## Co$_2$SbAsS$_2$ (space group P2$_1$, no. 4)
optB88-vdW+U results
remark: doubtful: it includes the strain energy of another functional's geometry
energy of mixing from CoAsS and CoSbS in the Pca21 structure: 16.78 meV/atom

## Co$_4$SbAs$_3$S$_4$ (space group P1, no. 1)
optB88-vdW+U results
remark: doubtful: it includes the strain energy of another functional's geometry
energy of mixing from CoAsS and CoSbS in the Pca21 structure: 14.81 meV/atom